Simulation summary

Crystal & Space group & Case & Method & Remark & Result \\
\hline
YTaO4 & P21 & - & PBE & - & minimum first-shell coordination distance d_min of Ta 1.963 angstrom; longest Ta–X distance (X = first-shell neighbor) 2.186 angstrom \\
Ta6O & C2/m & - & PBEsol & - & minimum first-shell coordination distance d_min of Ta 2.052 angstrom; longest Ta–X distance (X = first-shell neighbor) 2.247 angstrom \\
Ta3VO10 & Pm, No. 6 & (100) biaxial strain, ε = +0.75% & PBEsol & doubtful & minimum first-shell coordination distance d_min of Ta 1.862 angstrom; perpendicular strain ε⊥ along the (100) normal -0.448 % \\
ordered Ta1.5Nb0.5O5 & Pm, No. 6 & - & LDA & - & minimum first-shell coordination distance d_min of Ta 1.803 angstrom; longest Ta–X distance (X = first-shell neighbor) 2.029 angstrom \\